DFT (r2SCAN) predicts that Sr3Ag4Ge4 (space group Immm) has a stiffness coefficient c11 of 80.1 GPa, a stiffness coefficient c12 of 26.5 GPa, a stiffness coefficient c13 of 41.5 GPa, a stiffness coefficient c22 of 113 GPa, a stiffness coefficient c23 of 50.6 GPa and a stiffness coefficient c33 of 101 GPa. DFT (r2SCAN) predicts that La2Pt6Ga (space group C2/m) has a stiffness coefficient c11 of 236 GPa, a stiffness coefficient c12 of 117 GPa, a stiffness coefficient c13 of 112 GPa, a stiffness coefficient c22 of 249 GPa, a stiffness coefficient c23 of 118 GPa and a stiffness coefficient c33 of 214 GPa. DFT (r2SCAN) predicts that MgCo₆As₃P (space group P6̄m2, No. 187) has a stiffness coefficient c11 of 298 GPa, a stiffness coefficient c12 of 109 GPa, a stiffness coefficient c13 of 113 GPa, a stiffness coefficient c33 of 263 GPa and a stiffness coefficient c44 of 79.5 GPa. DFT (r2SCAN) gives CaLaAl₃O₇ (space group Cmm2, No. 35) a stiffness coefficient c44 of 47.2 GPa, a stiffness coefficient c55 of 45.2 GPa and a stiffness coefficient c66 of 59.1 GPa.